crystal & symmetry & case & method & occupied surface-state energy relative to the VBM [eV] & half the trace of the surface stress tensor (tensile positive) [N/m] \\
\hline
NbVO4 & C2/m & (010) surface, ending in NbVO4 over NbVO4 & r2SCAN+U & 0.14 & 2.2 \\